r2SCAN run on diamond-cubic Ge in Fd-3m, C on Ge's site next to Sb on Ge's site, at the measured lattice, charge +1, atom: Sb with 1 C at 2.27 Å and 3 Ge at 2.67 Å, part of the defect finished: Sb Bader charge q (ground state) = 0.33 e
r2SCAN run on amorphous In-Ga oxide (In:Ga = 1:5), O atom (bonded to 3 Ga; 2.43 Å from the defect) at an O vacancy holding one H (charge -1; as H on metal; the missing O was bonded to 3 Ga; nearest metals Ga at 1.6 Å, In at 1.8 Å, Ga at 2.1 Å, Ga at 3.1 Å and Ga at 3.4 Å) (remark: not checked against measurements; a learned potential made the glass; metals trap two of the electrons, and in HSE06 such forms are almost never as stable as charge +1; without the cell's charged background, about 0.2 eV higher per unit of positive charge; with the core hole its sign may differ) finished: initial-state chemical shift of the O 1s binding energy from its mean in the defect-free film = 1.20 eV, initial-state ΔBE(O 1s) vs. the same atom without the defect = 0.45 eV